- TaNbCo6 in P4/mmm, SL with (m, n) = (1, 1): PET-OMat-S (machine-learned potential) polycrystalline shear modulus in the Voigt-Reuss-Hill approximation 114.1 GPa, Young's modulus E in the Hill approximation 290.4 GPa, Poisson's ratio (Voigt–Reuss–Hill average) 0.272, polycrystalline P-wave velocity 5.809 km/s, transverse acoustic velocity v_T in polycrystalline form 3.250 km/s, Debye temperature from elastic constants 469.7 K
- Co2CuAl2 in I4mm: PET-OMat-S (machine-learned potential) polycrystalline shear modulus in the Voigt-Reuss-Hill approximation 86.78 GPa, Young's modulus E in the Hill approximation 221.1 GPa, stiffness matrix element C11 236.1 GPa, stiffness matrix element C12 128.5 GPa, stiffness matrix element C13 130.0 GPa, stiffness matrix element C33 217.6 GPa
- wurtzite MgS in P63mc: CHGNet 0.3.0 (machine-learned potential) polycrystalline shear modulus in the Voigt-Reuss-Hill approximation 13.78 GPa, Young's modulus E in the Hill approximation 37.31 GPa, stiffness matrix element C11 56.65 GPa, stiffness matrix element C12 37.03 GPa, stiffness matrix element C13 30.58 GPa, stiffness matrix element C33 72.90 GPa
- Nb2RuCo3 in R-3m: PET-OMat-S (machine-learned potential) polycrystalline shear modulus in the Voigt-Reuss-Hill approximation 98.33 GPa, Young's modulus E in the Hill approximation 257.3 GPa, stiffness matrix element C11 353.8 GPa, stiffness matrix element C12 148.1 GPa, stiffness matrix element C13 160.7 GPa, stiffness matrix element C33 370.0 GPa
- ScInN2 in P-4m2, SL with (m, n) = (1, 1): SevenNet-0 (machine-learned potential) polycrystalline shear modulus in the Voigt-Reuss-Hill approximation 46.99 GPa, Young's modulus E in the Hill approximation 125.7 GPa, Poisson's ratio (Voigt–Reuss–Hill average) 0.338, polycrystalline P-wave velocity 6.139 km/s, transverse acoustic velocity v_T in polycrystalline form 3.037 km/s, Debye temperature from elastic constants 408.8 K
- Ti6SnPb in P-3, SL with (m, n) = (3, 3): MACE-MPA-0 (machine-learned potential) polycrystalline shear modulus in the Voigt-Reuss-Hill approximation 38.82 GPa, Young's modulus E in the Hill approximation 104.1 GPa, Poisson's ratio (Voigt–Reuss–Hill average) 0.341, polycrystalline P-wave velocity 4.798 km/s, transverse acoustic velocity v_T in polycrystalline form 2.357 km/s, Debye temperature from elastic constants 299.5 K
- Pb2CdS3 in Immm: PET-OMAD-S (machine-learned potential) polycrystalline shear modulus in the Voigt-Reuss-Hill approximation 21.96 GPa, Young's modulus E in the Hill approximation 58.33 GPa, Poisson's ratio (Voigt–Reuss–Hill average) 0.328, polycrystalline P-wave velocity 3.430 km/s, transverse acoustic velocity v_T in polycrystalline form 1.736 km/s, Debye temperature from elastic constants 201.8 K
- Cs2MoI3Br3 in P-3m1, 2 + 2 superlattice: PET-OMat-S (machine-learned potential) polycrystalline shear modulus in the Voigt-Reuss-Hill approximation 2.04 GPa, Young's modulus E in the Hill approximation 5.42 GPa, stiffness matrix element C11 16.11 GPa, stiffness matrix element C12 6.43 GPa, stiffness matrix element C13 0.63 GPa, stiffness matrix element C33 6.72 GPa
- HfZrGe4 in Amm2, SL with (m, n) = (1, 1): PET-MAD-S 1.6 (machine-learned potential) polycrystalline shear modulus in the Voigt-Reuss-Hill approximation 68.24 GPa, Young's modulus E in the Hill approximation 167.8 GPa, max. Γ phonon freq. (computed cell) 245.1 cm⁻¹, Poisson's ratio (Voigt–Reuss–Hill average) 0.229, polycrystalline P-wave velocity 4.752 km/s, transverse acoustic velocity v_T in polycrystalline form 2.817 km/s
- MnIrPt2 in P4/mmm: DFT-PBEsol (remark: not the ground state) polycrystalline shear modulus in the Voigt-Reuss-Hill approximation 141.9 GPa, Young's modulus E in the Hill approximation 363.5 GPa, stiffness matrix element C11 411.6 GPa, stiffness matrix element C12 211.4 GPa, stiffness matrix element C13 203.9 GPa, stiffness matrix element C33 427.1 GPa
- Pt3PdCoNiGe6 in Pm: MACE-MPA-0 (machine-learned potential) polycrystalline shear modulus in the Voigt-Reuss-Hill approximation 36.66 GPa, Young's modulus E in the Hill approximation 101.0 GPa, max. Γ phonon freq. (computed cell) 216.7 cm⁻¹, Poisson's ratio (Voigt–Reuss–Hill average) 0.377, polycrystalline P-wave velocity 4.056 km/s, transverse acoustic velocity v_T in polycrystalline form 1.801 km/s
- V6PdPt in Pm-3, SL with (m, n) = (1, 1): PET-OMAD-S (machine-learned potential) polycrystalline shear modulus in the Voigt-Reuss-Hill approximation 94.31 GPa, Young's modulus E in the Hill approximation 246.7 GPa, max. Γ phonon freq. (computed cell) 287.7 cm⁻¹, Poisson's ratio (Voigt–Reuss–Hill average) 0.308, polycrystalline P-wave velocity 6.012 km/s, transverse acoustic velocity v_T in polycrystalline form 3.166 km/s
- Ca2PtRhSi2 in P-4m2, SL with (m, n) = (1, 1): PET-OMat-S (machine-learned potential) polycrystalline shear modulus in the Voigt-Reuss-Hill approximation 43.06 GPa, Young's modulus E in the Hill approximation 105.3 GPa, max. Γ phonon freq. (computed cell) 318.6 cm⁻¹, Poisson's ratio (Voigt–Reuss–Hill average) 0.223, polycrystalline P-wave velocity 4.494 km/s, transverse acoustic velocity v_T in polycrystalline form 2.683 km/s
- Mg2Cd4AlGa in Amm2, SL with (m, n) = (1, 1): PET-OMAD-S (machine-learned potential) polycrystalline shear modulus in the Voigt-Reuss-Hill approximation 10.12 GPa, Young's modulus E in the Hill approximation 28.54 GPa, max. Γ phonon freq. (computed cell) 255.0 cm⁻¹, Poisson's ratio (Voigt–Reuss–Hill average) 0.411, polycrystalline P-wave velocity 3.297 km/s, transverse acoustic velocity v_T in polycrystalline form 1.282 km/s
- ScAgCuGa in F-43m: PET-MAD-S 1.6 (machine-learned potential) polycrystalline shear modulus in the Voigt-Reuss-Hill approximation 31.63 GPa, Young's modulus E in the Hill approximation 85.64 GPa, stiffness matrix element C11 119.5 GPa, stiffness matrix element C12 86.71 GPa, stiffness matrix element C44 49.06 GPa, max. Γ phonon freq. (computed cell) 233.2 cm⁻¹
- Ti2TaWMo2Co2 in Pmm2, SL with (m, n) = (1, 1): EAM (force field) (remark: doubtful: it relaxed to a cell whose proportions differ from the given one's by over 8%) polycrystalline shear modulus in the Voigt-Reuss-Hill approximation 65.50 GPa, Young's modulus E in the Hill approximation 174.5 GPa, Poisson's ratio (Voigt–Reuss–Hill average) 0.332, polycrystalline P-wave velocity 5.026 km/s, transverse acoustic velocity v_T in polycrystalline form 2.519 km/s, Debye temperature from elastic constants 337.4 K
- RhPtAg in P2/c, SL with (m, n) = (2, 2): MACE-MPA-0 (machine-learned potential) polycrystalline shear modulus in the Voigt-Reuss-Hill approximation 63.04 GPa, Young's modulus E in the Hill approximation 168.4 GPa, Poisson's ratio (Voigt–Reuss–Hill average) 0.336, polycrystalline P-wave velocity 4.234 km/s, transverse acoustic velocity v_T in polycrystalline form 2.104 km/s, Debye temperature from elastic constants 280.3 K
- MoCoNi2 in P4/mmm: PET-OMat-S (machine-learned potential) polycrystalline shear modulus in the Voigt-Reuss-Hill approximation 94.01 GPa, Young's modulus E in the Hill approximation 248.2 GPa, stiffness matrix element C11 326.2 GPa, stiffness matrix element C12 197.0 GPa, stiffness matrix element C13 178.0 GPa, stiffness matrix element C33 314.3 GPa
- Pt2Al in I4/mmm: PET-OMat-S (machine-learned potential) polycrystalline shear modulus in the Voigt-Reuss-Hill approximation 65.55 GPa, Young's modulus E in the Hill approximation 177.2 GPa, stiffness matrix element C11 332.7 GPa, stiffness matrix element C12 100.8 GPa, stiffness matrix element C13 168.0 GPa, stiffness matrix element C33 251.7 GPa
- HfTiCu3 in P21/m, SL with (m, n) = (2, 2): SevenNet-0 (machine-learned potential) polycrystalline shear modulus in the Voigt-Reuss-Hill approximation 26.12 GPa, Young's modulus E in the Hill approximation 73.59 GPa, Poisson's ratio (Voigt–Reuss–Hill average) 0.409, polycrystalline P-wave velocity 4.272 km/s, transverse acoustic velocity v_T in polycrystalline form 1.678 km/s, Debye temperature from elastic constants 229.9 K
- Ti6TeS in Amm2, SL with (m, n) = (1, 1): PET-OMAD-S (machine-learned potential) polycrystalline shear modulus in the Voigt-Reuss-Hill approximation 39.59 GPa, Young's modulus E in the Hill approximation 107.6 GPa, max. Γ phonon freq. (computed cell) 363.9 cm⁻¹, Poisson's ratio (Voigt–Reuss–Hill average) 0.359, polycrystalline P-wave velocity 5.629 km/s, transverse acoustic velocity v_T in polycrystalline form 2.642 km/s
- NbMoNi6 in P-6m2, SL with (m, n) = (1, 1): SevenNet-l3i5 (machine-learned potential) polycrystalline shear modulus in the Voigt-Reuss-Hill approximation 35.60 GPa, Young's modulus E in the Hill approximation 101.3 GPa, max. Γ phonon freq. (computed cell) 251.4 cm⁻¹, Poisson's ratio (Voigt–Reuss–Hill average) 0.423, polycrystalline P-wave velocity 5.373 km/s, transverse acoustic velocity v_T in polycrystalline form 1.957 km/s
- Ru2P2SeS in P-1, SL with (m, n) = (4, 4): SevenNet-l3i5 (machine-learned potential) polycrystalline shear modulus in the Voigt-Reuss-Hill approximation 63.22 GPa, Young's modulus E in the Hill approximation 166.3 GPa, Poisson's ratio (Voigt–Reuss–Hill average) 0.316, polycrystalline P-wave velocity 6.004 km/s, transverse acoustic velocity v_T in polycrystalline form 3.117 km/s, Debye temperature from elastic constants 412.6 K
- LaMnGa in P4/nmm: SevenNet-l3i5 (machine-learned potential) polycrystalline shear modulus in the Voigt-Reuss-Hill approximation 13.01 GPa, Young's modulus E in the Hill approximation 35.45 GPa, stiffness matrix element C11 58.86 GPa, stiffness matrix element C12 23.02 GPa, stiffness matrix element C13 46.06 GPa, stiffness matrix element C33 69.50 GPa
- MoWCr10 in Pmmm, SL with (m, n) = (1, 1): SevenNet-0 (machine-learned potential) polycrystalline shear modulus in the Voigt-Reuss-Hill approximation 30.60 GPa, Young's modulus E in the Hill approximation 87.61 GPa, Poisson's ratio (Voigt–Reuss–Hill average) 0.432, polycrystalline P-wave velocity 5.329 km/s, transverse acoustic velocity v_T in polycrystalline form 1.849 km/s, Debye temperature from elastic constants 270.6 K
- MoWPt4Pd4 in P21/m, SL with (m, n) = (2, 2): EAM (force field) polycrystalline shear modulus in the Voigt-Reuss-Hill approximation 42.63 GPa, Young's modulus E in the Hill approximation 120.1 GPa, Poisson's ratio (Voigt–Reuss–Hill average) 0.408, polycrystalline P-wave velocity 4.134 km/s, transverse acoustic velocity v_T in polycrystalline form 1.629 km/s, Debye temperature from elastic constants 221.1 K
- Hg4SeTe3 in P3m1: Stillinger-Weber (force field) polycrystalline shear modulus in the Voigt-Reuss-Hill approximation 15.24 GPa, Young's modulus E in the Hill approximation 41.03 GPa, stiffness matrix element C11 66.01 GPa, stiffness matrix element C12 35.38 GPa, stiffness matrix element C13 31.89 GPa, stiffness matrix element C33 68.98 GPa
- TlRbLi2TeSe in Pmm2, SL with (m, n) = (3, 3): MACE-MPA-0 (machine-learned potential) polycrystalline shear modulus in the Voigt-Reuss-Hill approximation 4.91 GPa, Young's modulus E in the Hill approximation 13.44 GPa, Poisson's ratio (Voigt–Reuss–Hill average) 0.368, polycrystalline P-wave velocity 2.207 km/s, transverse acoustic velocity v_T in polycrystalline form 1.008 km/s, Debye temperature from elastic constants 109.8 K
- W8CoNi in P4/m, SL with (m, n) = (1, 1): PET-OMat-S (machine-learned potential) polycrystalline shear modulus in the Voigt-Reuss-Hill approximation 80.97 GPa, Young's modulus E in the Hill approximation 219.8 GPa, Poisson's ratio (Voigt–Reuss–Hill average) 0.357, polycrystalline P-wave velocity 4.594 km/s, transverse acoustic velocity v_T in polycrystalline form 2.165 km/s, Debye temperature from elastic constants 292.4 K
- Cs2MnCdBr6 in P-3m1, SL with (m, n) = (1, 1): LDA+U polycrystalline shear modulus in the Voigt-Reuss-Hill approximation 5.76 GPa, Young's modulus E in the Hill approximation 15.81 GPa, max. Γ phonon freq. (computed cell) 212.6 cm⁻¹, maximum atom-resolved spin moment 4.605 μB, Poisson's ratio (Voigt–Reuss–Hill average) 0.372
- Fe2NiGa inverse Heusler alloy: PET-OMat-S (machine-learned potential) polycrystalline shear modulus in the Voigt-Reuss-Hill approximation 74.26 GPa, Young's modulus E in the Hill approximation 193.8 GPa, stiffness matrix element C11 208.3 GPa, stiffness matrix element C12 143.8 GPa, stiffness matrix element C44 128.3 GPa, Poisson's ratio (Voigt–Reuss–Hill average) 0.305
- WMoRuRh in P4/mmm, SL with (m, n) = (2, 2): PET-OMat-S (machine-learned potential) polycrystalline shear modulus in the Voigt-Reuss-Hill approximation 126.6 GPa, Young's modulus E in the Hill approximation 328.4 GPa, stiffness matrix element C11 495.9 GPa, stiffness matrix element C12 99.36 GPa, stiffness matrix element C13 208.7 GPa, stiffness matrix element C33 404.4 GPa